Simulation summary

compound & case & method & remark & IP [eV] \\
\hline
MgCdCl4 & sheet & PBE+D3(BJ) & - & 7.9 \\
Pt$_2$SnS$_2$Te$_3$Se & nanosheet & PBEsol & doubtful & 5.3 \\
W$_2$Se$_3$Te & nanosheet, uniaxial strain ε$_{yy}$ = +0.75%, y in-plane and ⊥ shortest lattice vector & PBE0@PBE & doubtful & 5.7 \\
Ga$_2$TeSe & nanosheet & revPBE & doubtful & 5.6 \\